DFT results

RbUOCl$_{4}$ (space group C2/m) was studied in r²SCAN+rVV10, where its E$_{form}$ equals -2.5 eV atom⁻¹.
KBaSbS$_{4}$ (space group P2$_{1}$/m) was studied in r²SCAN+rVV10, where its volume per atom equals 30 Å3/atom.
Ba2Ga7Al (space group P-4m2) was studied in r2SCAN, where its small-sphere absorption in water over the 400–700 nm range equals 10 μm²/μm³ and its small-sphere absorption in water over the 700–1350 nm range equals 4.8 μm²/μm³.
MnIr$_{3}$ (space group Pm-3m) was studied in r2SCAN, where its elastic tensor component C$_{11}$ equals 439 GPa, its elastic tensor component C$_{12}$ equals 211 GPa and its elastic tensor component C$_{44}$ equals 207 GPa.